{"formula": "H-terminated Si(110) (apart from the reaction site)", "case": "band of the Si-H stretch of SiH bonded to Ge (one mode per cell) at the reacting site after the step SiH2Cl* → SiH* + HCl(g) (at two bonded surface atoms (Ge-SiH2Cl and Ge-H)), cell covering 1.3 square nanometres", "xc": "r2SCAN+rVV10", "remark": "not checked against measurements; this method's intensities are noisy on Si and Ge, and weak ones by twofold or more; the product may have lower forms", "infrared intensity I⊥ (per cell, field perpendicular to the surface plane) [km/mol]": 5.1}
{"formula": "amorphous sp²-bonded BN", "case": "one Kr atom, at one cell's lowest site, centred 3.07 Å from the nearest atom of the undisturbed glass, closest contact Kr to B 3.14 Å", "xc": "r2SCAN+rVV10", "remark": "not checked against measurements; the glass is a bond-switching model", "insertion energy (from the gas phase, negative when bound) [eV]": -0.27, "zero-point correction to the dissolution energy [eV]": 0.01}
{"formula": "gaseous Se(NEtMe)(OH)⁺", "case": "doublet, cation of: (ethylmethylamido)(hydroxo)selenium", "xc": "ωB97X-D3(BJ)", "remark": "the ion is at best metastable", "zero-point energy [eV]": 3.418}
{"formula": "CH₃N(CH)CH₂(a) → CH₃N(CH)CH(a) + H(a) on IrAl(110)-Al/Ir", "xc": "RPBE//rev-vdW-DF2", "remark": "not checked against measurements", "reaction energy E_rxn, non-interacting separate adsorbates [eV]": -0.18}